Computed values

Q: What does r2SCAN+D3(BJ) give for a carbon-on-oxygen substitution (C_O) in Ti6O [P-31c] (1 out of 6)?
A: The substitution energy is 4.29 eV.

Q: What does GAM give for the (11-20) surface of Ti4ZnGeC2 [P-6m2] (7.6 Å film) (remark: doubtful: it includes the strain energy of another functional's geometry)?
A: The surface energy is 2.32 J/m².

Q: What does optB88-vdW give for a niobium-on-antimony substitution (Nb_Sb) in enargite-type Cu3SbS4 (1 out of 4) (remark: doubtful: it includes the strain energy of another functional's geometry)?
A: The substitution energy is -2.89 eV.

Q: What does HSEsol give for α-RuP4(0 1 0) surface (9.3 Å thin film) (remark: doubtful: it includes the strain energy of another functional's geometry)?
A: The surface energy is 2.18 J/m².

Task: estimate the HSE06 result for an iodine-on-tellurium substitution (I_Te) in Y2Se2Te [Immm] (1 out of 7).
Answer: substitution energy 0.74 eV

Q: What does MACE-MPA-0 (machine-learned potential) give for Pb substituting for Bi in ZnBi2O4 [C2/m] (1 in 8) (remark: doubtful: the cell's symmetry or starting geometry may have kept it from a lower structure)?
A: The substitution energy is 0.60 eV.

Task: estimate the PBEsol result for the (010) surface of IrSiTe [P21/c] (9.4 Å film).
Answer: surface energy 1.54 J/m²

Task: estimate the SCAN result for Sr3PbO4 [Pm-3m].
Answer: hole mass (harmonic mean over directions) 0.176 m_e

Task: estimate the HSE06 result for Sn3Te2S2 [C2/m].
Answer: density of states within about 0.2 eV of the Fermi level 0.329 states/eV per atom

Q: What does LDA give for K2Ag2GeSe4 [Fddd] (remark: doubtful: it includes the strain energy of another functional's geometry)?
A: The formation energy is -0.56 eV per atom.

Q: What does r2SCAN+D3(BJ)-ATM give for Na substituting for Ag in Ti2Ag [I4/mmm] (1 in 9)?
A: The substitution energy is 1.63 eV.

Task: estimate the TM result for LaTi2Rh2(1 0 0) surface [I4/mmm] (4.3 Å thin film) (remark: doubtful: it includes the strain energy of another functional's geometry).
Answer: surface energy 1.83 J/m²

Task: estimate the HSE06 result for a lithium-on-iron substitution (Li_Fe) in L12 Fe3Pt [Pm-3m] (1 out of 24) (remark: doubtful: it includes the strain energy of another functional's geometry).
Answer: substitution energy -1.32 eV

Q: What does HSEsol give for BeZnSe2(1 0 0) surface [Pmn21] (9.5 Å thin film)?
A: The computed smallest direct gap is 3.247 eV.

Q: What does HSE06 give for Zr2PdH2(1 0 0) surface [I4/mmm] (4.7 Å thin film) (remark: doubtful: it includes the strain energy of another functional's geometry)?
A: The surface energy is 1.75 J/m².

Q: What does HSE06 give for Y3ScAg2(1 1 0) surface [P4/mmm] (5.0 Å thin film)?
A: The computed band gap is 0.00 eV.

Task: estimate the PBEsol result for MgYHgTl [Imm2].
Answer: lattice constant a 5.070 Å, lattice constant b 5.100 Å, lattice constant c 7.197 Å, density 9.248 g/cm³, mean distance to the nearest neighbour 3.102 Å and mean distance from Tl to its 8 nearest neighbours 3.115 Å

Q: What does optB88-vdW give for neutral lithium in an interstitial position (Li_i) in Sc2FeS4 [I41/amd] (28-site supercell, all Δμ = 0 relative to the elemental phases) (remark: doubtful: it includes the strain energy of another functional's geometry)?
A: The formation energy is -1.87 eV.

Q: What does rVV10 give for a niobium-on-tungsten substitution (Nb_W) (next to 6 Te) in W2Mo2S3Te5 [P3m1] (Nb doping level: 25%) (remark: doubtful: the moment doesn't fit the electron count, so bands are partly filled on this k-mesh)?
A: The net spin moment of the cell is 0.753 μB and the largest spin moment on one atom is 0.385 μB.

Q: What does SevenNet-0 (machine-learned potential) give for Ti5In4Ga [P4/mmm] (remark: without LO-TO splitting)?
A: The highest zone-center phonon frequency is 236 cm⁻¹.

Task: estimate the HSE06 result for LuBiO4 [C2/c].
Answer: computed widest gap near the Fermi level 3.097 eV and computed gap between filled and empty levels 2.265 eV

Task: estimate the PBEsol result for a neutral vacancy on the fluorine sublattice (V_F) in IrAlF6 [R-3] (32-site supercell, all Δμ = 0 relative to the elemental phases).
Answer: formation energy 4.83 eV

Q: What does HSE06+D3(BJ) give for a sheet of TaMoSe4 [Cm] (2 layers)?
A: The computed band gap is 0.21 eV.

Q: What does r2SCAN+D3(BJ) give for a sheet of ZnSbI [Cmcm] (1 layer)?
A: The electron affinity is 3.93 eV.

Task: estimate the HSE06 result for Ti5C4O [Immm].
Answer: density of states within about 0.2 eV of the Fermi level 0.195 states/eV per atom

Q: What does PBEsol give for MnFe4Ni(0 1 0) surface [Amm2] (7.1 Å thin film)?
A: The work function is 4.12 eV.

Task: estimate the HSE06 result for V4W3 [I4/mmm].
Answer: density of states within about 0.4 eV of the Fermi level 0.844 states/eV per atom

Q: What does r2SCAN give for a (100) film of MgBiS2Br (about 13 Å thick (on the ordered crystal's own axes), with Sb for the outermost Bi)?
A: The electron affinity is 4.44 eV.

Q: What does HSE06 give for Ni3Fe(11-20) surface [R-3m] (3.7 Å thin film) (remark: doubtful: the run may have ended in a false, metastable or unconverged electronic or spin state)?
A: The density of states within about 0.2 eV of the Fermi level is 0.180 states/eV per atom, the spin polarisation near the Fermi level is 34.44 % and the largest spin moment on one atom is 3.301 μB.

Q: What does PBEsol give for SrFeRhAs2 [I-4m2] (remark: without LO-TO splitting)?
A: The highest zone-center phonon frequency is 289 cm⁻¹.

Task: estimate the r2SCAN result for the (110) surface of Ti2ZnAl [P4/mmm] (9.9 Å film).
Answer: density of states within about 0.2 eV of the Fermi level 1.149 states/eV per atom

Task: estimate the r2SCAN result for neutral calcium on the lanthanum site (Ca_La) in CaLaY2Ru [P4/mmm] (30-site supercell, all Δμ = 0 relative to the elemental phases).
Answer: formation energy 0.11 eV